Simulation summary

Calculations on ScBiO3 [Pnma] with HSE06 yield a unit cell dimension a of 5.865 Å, a b of 8.014 Å, a c-axis lattice parameter of 5.534 Å, a theoretical density of 7.710 g/cm3, a mean nearest-neighbour (NN) spacing of 2.139 Å and a min. internuclear distance of 2.118 Å.